Simulation summary

Nd4O4Se3 [Amm2] by r2SCAN => elastic constant (C11) 167 GPa, elastic constant (C12) 49.6 GPa, elastic constant (C13) 49.2 GPa, elastic constant (C22) 184 GPa, elastic constant (C23) 61.1 GPa, elastic constant (C33) 129 GPa
Cu2PdCa2 [Immm] by r2SCAN => interband ε2 (3 eV) 9.0, interband ε2 (5 eV) 4.3